compound; space group; functional; remark; mixing enthalpy with respect to Amm2 MgLu3Rh3Zn2 and Amm2 MgLu3Rh3Cu2 [meV/atom]
MgLu3Rh3ZnCu; Pm; BEEF-vdW; doubtful: it includes the strain energy of another functional's geometry; -4.873